Simulation summary

HSE gives SnTiNi<sub>2</sub> in Cmcm a theoretical electronic band gap of 0.00 eV. In experiments on SnTiNi2 (Heusler, Fm-3m), the band gap is 0 eV (a metal, no gap).

r²SCAN predicts that CaAuIn in P-62m has a ρλ product along the least favorable axis of 19.1 ×10⁻¹⁶ Ω m².